| Crystal | Case | Method | Remark | Electric field in the film perpendicular to the interfaces (positive in the polarisation direction) [MV/cm] |
|---|---|---|---|---|
| wurtzite-type Zn0.67Mg0.33O(0001) capacitor with N-terminated TaN(111) electrodes at zero bias | monodomain ordered-alloy ferroelectric (zigzag minority-cation chains) 8 cation layers thick, B1 TaN constrained to its in-plane lattice, abrupt interfaces | r2SCAN+rVV10 | not checked against measurements; an electrode reconstructed; sensitive to the k-mesh; carriers spilled into the film in r2SCAN+rVV10, so barriers and fields reflect a pinned band edge, not the interface | 3.2 |